Calculated properties

rev-vdW-DF2 predicts that the bond-breaking step that turns adsorbed SiHCl3 into adsorbed SiHCl2 plus chlorine adatom on Co/Si-terminated CoSi2(110) (remark: this method missed its lab check; it probably has a faster way to split) has an activation energy from the adsorbed reactant of 0.37 eV and an E_TS − E(gas-phase reactant) of -0.07 eV.
rev-vdW-DF2 predicts that the reaction CH3* → CH2* + H* on Al/Ni-terminated NiAl(110) precovered with 8.5 CH3 per nm² (0.94 nm² cell) (remark: this method missed its lab check on clean surfaces' barriers; the layer rearranges into a higher form than its reference, and a lower one may exist) has an activation energy from the adsorbed reactant of 0.88 eV, a transition-state energy relative to the separately adsorbed products of 0.58 eV and a change in apparent activation energy relative to the clean surface, both measured from the gas phase of 0.81 eV.